Simulation summary

r2SCAN+rVV10 run on a single Ge adatom on bare NiSi(010), in the setting Pnma, whose b is the shortest axis (remark: probably depends on the cell's size; the thin slab distorts; the surface is metastable, as it has a lower form) finished: shortest distance to an Si atom at the most stable adsorption site = 2.40 Å, Δz from the clean surface's topmost atom, at the most stable binding site = 1.04 Å, QTAIM (Bader) charge at the minimum-energy site = 0.07 e, size of the adatom's Hirshfeld spin moment at its lowest-energy binding site = 0.00 Bohr magnetons